Simulation summary

Task: estimate the revPBE result for α-MoZnO4.
Answer: a-axis length 7.132 Å, b-axis length 8.614 Å, c-axis length 10.178 Å, α 99.82 degrees, β 105.73 degrees and γ 102.40 degrees